{"compound": "Rb2NaRhF6", "space_group": "Fm-3m", "method": "r²SCAN+SOC", "valence split off energy [eV]": 0.24, "valence spin splitting [meV]": 0.00, "valence spin splitting coefficient α [eV Å]": 0.00, "conduction spin splitting [meV]": 0.00, "conduction spin splitting coefficient α [eV Å]": 0.00}
{"compound": "Cd2MgSe3", "space_group": "Imm2", "method": "r²SCAN+SOC", "valence split off energy [eV]": 0.36, "valence spin splitting [meV]": 0.00, "valence spin splitting coefficient α [eV Å]": 0.06, "conduction spin splitting [meV]": 0.00}
{"compound": "Ca6ZrS8", "space_group": "Fm-3m", "method": "r²SCAN+SOC", "valence split off energy [eV]": 0.098, "valence spin splitting [meV]": 0.00, "valence spin splitting coefficient α [eV Å]": 0.00, "conduction split off energy [eV]": 0.038, "conduction spin splitting [meV]": 0.00}
{"compound": "zinc-blende BP", "space_group": "F-43m", "method": "r²SCAN+SOC", "valence split off energy [eV]": 0.040, "valence spin splitting [meV]": 0.00, "conduction spin splitting [meV]": 0.00}
{"compound": "AgAlTe4Zn2", "space_group": "I-42m", "method": "r²SCAN+SOC", "valence split off energy [eV]": 0.72, "valence spin splitting [meV]": 3, "valence spin splitting coefficient α [eV Å]": 0.18, "conduction spin splitting [meV]": 0.00}
{"compound": "Ag2CuPSe4", "space_group": "I-4", "method": "r²SCAN+SOC", "valence split off energy [eV]": 0.14, "valence spin splitting [meV]": 32, "valence spin splitting coefficient α [eV Å]": 0.32, "conduction spin splitting [meV]": 0.00}
{"compound": "CdO", "space_group": "Pm-3n", "method": "r²SCAN+SOC", "valence split off energy [eV]": 0.027, "valence spin splitting [meV]": 0.00, "valence spin splitting coefficient α [eV Å]": 0.00, "conduction spin splitting [meV]": 0.00, "conduction spin splitting coefficient α [eV Å]": 0.00}
{"compound": "BaLaMgO6Sb", "space_group": "F-43m", "method": "r²SCAN+SOC", "valence split off energy [eV]": 0.018, "valence spin splitting [meV]": 0.00, "conduction spin splitting [meV]": 22}
{"compound": "LiSScSe", "space_group": "R3m", "method": "r²SCAN+SOC", "valence split off energy [eV]": 0.30, "valence spin splitting [meV]": 0.00, "conduction spin splitting [meV]": 0.00}
{"compound": "Br6CaMgRb2", "space_group": "Fm-3m", "method": "r²SCAN+SOC", "valence split off energy [eV]": 0.28, "valence spin splitting [meV]": 0.00, "valence spin splitting coefficient α [eV Å]": 0.00, "conduction spin splitting [meV]": 0.00, "conduction spin splitting coefficient α [eV Å]": 0.00}
{"compound": "HfPd2Sn2Zr", "space_group": "Pm", "method": "r²SCAN+SOC", "valence split off energy [eV]": 0.062, "valence spin splitting [meV]": 11, "conduction spin splitting [meV]": 0.00, "conduction spin splitting coefficient α [eV Å]": 0.08}
{"compound": "Ga2S2Se2Zn", "space_group": "P1", "method": "r²SCAN+SOC", "valence split off energy [eV]": 0.24, "valence spin splitting [meV]": 0.00, "valence spin splitting coefficient α [eV Å]": 0.15, "conduction spin splitting [meV]": 0.00, "conduction spin splitting coefficient α [eV Å]": 0.13}
{"compound": "double perovskite GaO6Sr2Ta", "space_group": "Fm-3m", "method": "r²SCAN+SOC", "valence split off energy [eV]": 0.018, "valence spin splitting [meV]": 0.00, "valence spin splitting coefficient α [eV Å]": 0.00, "conduction split off energy [eV]": 0.35, "conduction spin splitting [meV]": 0.00}
{"compound": "Cu2HgI2Cl2", "space_group": "P2", "method": "r²SCAN+SOC", "valence split off energy [eV]": 0.12, "valence spin splitting [meV]": 56, "valence spin splitting coefficient α [eV Å]": 0.51, "conduction spin splitting [meV]": 12, "conduction spin splitting coefficient α [eV Å]": 0.41}
{"compound": "AsIn4P3", "space_group": "Amm2", "method": "r²SCAN+SOC", "valence split off energy [eV]": 0.17, "valence spin splitting [meV]": 0.00, "conduction spin splitting [meV]": 0.00}
{"compound": "RaSb2Th", "space_group": "R-3m", "method": "r²SCAN+SOC", "valence split off energy [eV]": 0.61, "valence spin splitting [meV]": 0.00, "valence spin splitting coefficient α [eV Å]": 0.00, "conduction spin splitting [meV]": 0.00, "conduction spin splitting coefficient α [eV Å]": 0.00}
{"compound": "ClF3Sr2", "space_group": "P-3m1", "method": "r²SCAN+SOC", "valence split off energy [eV]": 0.12, "valence spin splitting [meV]": 0.00, "valence spin splitting coefficient α [eV Å]": 0.00, "conduction spin splitting [meV]": 0.00, "conduction spin splitting coefficient α [eV Å]": 0.00}
{"compound": "Cd2P2Sr", "space_group": "P-3m1", "method": "r²SCAN+SOC", "valence split off energy [eV]": 0.053, "valence spin splitting [meV]": 0.00, "valence spin splitting coefficient α [eV Å]": 0.00, "conduction spin splitting [meV]": 0.00, "conduction spin splitting coefficient α [eV Å]": 0.00}
{"compound": "OSTh", "space_group": "P4/nmm", "method": "r²SCAN+SOC", "valence split off energy [eV]": 0.46, "valence spin splitting [meV]": 0.00, "valence spin splitting coefficient α [eV Å]": 0.00, "conduction spin splitting [meV]": 0.00, "conduction spin splitting coefficient α [eV Å]": 0.00}
{"compound": "Ba3SSe2", "space_group": "P-3m1", "method": "r²SCAN+SOC", "valence split off energy [eV]": 0.34, "valence spin splitting [meV]": 0.00, "valence spin splitting coefficient α [eV Å]": 0.00, "conduction spin splitting [meV]": 0.00, "conduction spin splitting coefficient α [eV Å]": 0.00}
{"compound": "ZrRhSb", "space_group": "F-43m", "method": "r²SCAN+SOC", "valence split off energy [eV]": 0.17, "valence spin splitting [meV]": 0.00, "conduction spin splitting [meV]": 6, "conduction spin splitting coefficient α [eV Å]": 0.14}
{"compound": "AcAsBaTe", "space_group": "R3m", "method": "r²SCAN+SOC", "valence split off energy [eV]": 0.50, "valence spin splitting [meV]": 0.00, "conduction spin splitting [meV]": 7, "conduction spin splitting coefficient α [eV Å]": 0.32}
{"compound": "BrClK2", "space_group": "R-3m", "method": "r²SCAN+SOC", "valence split off energy [eV]": 0.41, "valence spin splitting [meV]": 0.00, "valence spin splitting coefficient α [eV Å]": 0.00, "conduction spin splitting [meV]": 0.00, "conduction spin splitting coefficient α [eV Å]": 0.00}
{"compound": "Al4SbAs3", "space_group": "P-43m", "method": "r²SCAN+SOC", "valence split off energy [eV]": 0.42, "valence spin splitting [meV]": 0.00, "conduction spin splitting [meV]": 0.00}
{"compound": "AlGa3P4", "space_group": "P-43m", "method": "r²SCAN+SOC", "valence split off energy [eV]": 0.076, "valence spin splitting [meV]": 0.00, "conduction spin splitting [meV]": 0.00}
{"compound": "AcAs2Li2Na", "space_group": "P-3m1", "method": "r²SCAN+SOC", "valence split off energy [eV]": 0.33, "valence spin splitting [meV]": 0.00, "valence spin splitting coefficient α [eV Å]": 0.00, "conduction spin splitting [meV]": 0.00, "conduction spin splitting coefficient α [eV Å]": 0.00}
{"compound": "half-Heusler IrSbTi", "space_group": "F-43m", "method": "r²SCAN+SOC", "valence split off energy [eV]": 0.51, "valence spin splitting [meV]": 0.00, "conduction spin splitting [meV]": 0.00}
{"compound": "Ba2S3Sr", "space_group": "P-3m1", "method": "r²SCAN+SOC", "valence split off energy [eV]": 0.12, "valence spin splitting [meV]": 0.00, "valence spin splitting coefficient α [eV Å]": 0.00, "conduction spin splitting [meV]": 0.00, "conduction spin splitting coefficient α [eV Å]": 0.00}
{"compound": "K2O4U", "space_group": "I4/mmm", "method": "r²SCAN+SOC", "valence split off energy [eV]": 1.56, "valence spin splitting [meV]": 0.00, "valence spin splitting coefficient α [eV Å]": 0.00, "conduction spin splitting [meV]": 0.00, "conduction spin splitting coefficient α [eV Å]": 0.00}
{"compound": "Ag3Br2I", "space_group": "Imm2", "method": "r²SCAN+SOC", "valence split off energy [eV]": 0.31, "valence spin splitting [meV]": 6, "valence spin splitting coefficient α [eV Å]": 0.25, "conduction spin splitting [meV]": 0.00}
{"compound": "Bi2O7Pt2 pyrochlore", "method": "r²SCAN+SOC", "valence split off energy [eV]": 0.38, "valence spin splitting [meV]": 0.00, "valence spin splitting coefficient α [eV Å]": 0.00, "conduction spin splitting [meV]": 0.00, "conduction spin splitting coefficient α [eV Å]": 0.00}
{"compound": "RaS2Sr", "space_group": "R-3m", "method": "r²SCAN+SOC", "valence split off energy [eV]": 0.18, "valence spin splitting [meV]": 0.00, "valence spin splitting coefficient α [eV Å]": 0.00, "conduction spin splitting [meV]": 0.00, "conduction spin splitting coefficient α [eV Å]": 0.00}